Calculated properties

## AlAs6Ga2In3 (space group P-4m2), Si dopant on an As site (SiAs) (site 2 of 3), 1/12 substitution
r2SCAN results
remark: doubtful: it includes the strain energy of another functional's geometry
substitutional energy: 1.68 eV

## HgCdSTe (space group P-4m2), As substituting for S, 1 in 8
r2SCAN+D3(BJ) results
substitutional energy: 1.57 eV

## Co3Pd (space group Pmm2), In dopant on a Pd site (InPd), 1/8 substitution
r2SCAN results
remark: doubtful: it includes the strain energy of another functional's geometry
substitutional energy: 0.70 eV

## Ga5P4As (space group I-4), Sb substituting for As, 1 in 4
PBE results
substitutional energy: 0.70 eV

## ordered Cd0.5Zn0.5Se (space group R3m), In dopant on a Zn site (InZn), 1/7 substitution
PBE results
substitutional energy: 0.84 eV

## Cr2S4Zn (space group I41/amd), Ga dopant on a Zn site (GaZn), 1/4 substitution
PBE results
substitutional energy: 0.53 eV

## CGe6Si (space group P3m1), Ga dopant on a Ge site (GaGe) (site 3 of 6), 1/24 substitution
PBEsol results
substitutional energy: 0.13 eV

## Cu3BiS3 (space group P212121), Pb substituting for Bi, 1 in 4
PBE results
substitutional energy: -0.28 eV

## Ge3SiSn2 (space group P3m1), In dopant on a Sn site (InSn) (next to 4 Sn), 1/12 substitution
revPBE results
remark: doubtful: it includes the strain energy of another functional's geometry
substitutional energy: -0.05 eV

## AlAs2Ga2N (space group Imm2), Bi dopant on an As site (BiAs) (next to 4 Ga), 1/10 substitution
PBE results
substitutional energy: 1.70 eV

## C2IY3 (space group P-3m1), P dopant on a C site (PC), 1/8 substitution
PET-OMAD-S+D3(BJ) (machine-learned potential) results
substitutional energy: -2.20 eV

## InGa2AlO6 (space group R3), Sn substituting for In, 1 in 4
PBEsol results
substitutional energy: 1.38 eV